Simulation summary

Ca3ZnAl2Si3 (space group No. 189) | DFT-r2SCAN | net magnetic moment 0.0 μB/atom
AsTe2 (space group No. 14) | r2SCAN+rVV10 | volume 31 Å³/atom
Al4ZrCN4 (space group No. 160) | DFT-r2SCAN | bulk modulus 206 GPa
CaZnP2 (space group P21/m) | DFT-HSE06 | computed band gap 0.7 eV